Simulation summary

[HISS] Zr3RhGa5 in P-62m, (10-10) surface, 17.2 Å film (remark: doubtful: it includes the strain energy of another functional's geometry): γ_surf = 1.6 J m-2
[BLYP] Pt2B in P63/mmc, Fe-for-Pt substitution (Fe_Pt), substitution level 1/16: density of states within about 0.4 eV of the Fermi energy = 0.528 states/eV per atom, spin polarization near the Fermi level = -12.17 %, total spin moment m_s of the cell = 2.91 Bohr magnetons, largest on-site spin moment = 2.662 Bohr magnetons